When tetragonal ordered Ga0.25Al0.75N in P-4m2 (at 5 GPa) is calculated with PBEsol, the mean atomic volume is 10 Å3/atom.
We ran r2SCAN on Hf5CN4 in I4/m and found that its density of states within about 0.2 eV of the Fermi energy is 0.256 states/eV per atom.
When orthorhombic Cu2Al3 in Immm (+1.6% uniaxial strain along [100]) is calculated with PBEsol, the density of states within about 0.2 eV of the Fermi energy is 0.349 states/eV per atom, the elastic strain energy is 0.875 meV atom⁻¹ and the uniaxial normal stress (compression negative) is 0.983 GPa.
We ran LDA on monoclinic indium niobate (InNbO4) in C2/m and found that its harmonic average of the effective mass of holes over crystal directions is 2.774 m_0.
We ran PBEsol on tetragonal K2SiBrI5 in I4mm and found that its mass per unit volume is 4.131 g/cm³, its mean nearest-neighbour (NN) spacing is 2.861 Å, its a is 7.873 Å, its unit-cell edge length c is 10.64 Å and its mean K-site bond distance (CN = 12) is 3.882 Å.
When Ga4AlP5 in R3m is calculated with PBEsol, the CBM effective mass is 0.38 m_0.
When NaMnAs in P4/nmm is calculated with PBEsol, the largest local spin magnetic moment μ_spin is 3.322 μB. Measurements on it find an ordered moment of 4.01 μB (PbFCl type, for Mn, extrapolated to 0 K).
We ran mBJ on orthorhombic boron nitride (BN) in Fmm2 (+4.5% biaxial strain in the (010) plane, other dimensions held) and found that its calculated bandgap is 4.8 eV. Measurements on unstrained BN (phase not stated) find a band gap of 6.0 eV.
We ran PBEsol on LaMnZn2 in P4/mmm (spins alternating (001) planes) and found that its mean atomic volume is 18 Å3/atom.
We ran HSE06 on tetragonal KLaCr2O6 in P4/mmm (at 8 GPa) and found that its largest local spin magnetic moment μ_spin is 1.721 μB.
We ran r²SCAN+rVV10 on trigonal ordered ReS1.5Se0.5 in P3m1 (remark: doubtful: it includes the strain energy of another functional's geometry) and found that its enthalpy of formation is -0.3 eV/atom.
We ran PBE on orthorhombic Mn2FeGe in Ama2 (-4.5% uniaxial strain along [001]) and found that its mean atomic volume is 12 Å3/atom.